Simulation summary

Q: What does hybrid DFT (HSE06) give for BaLaAlO4 in P212121?
A: The theoretical band gap is 6.11 eV.

Q: What does hybrid DFT (HSE06) give for V16Se15S in Fmm2?
A: The theoretical band gap is 2.40 eV.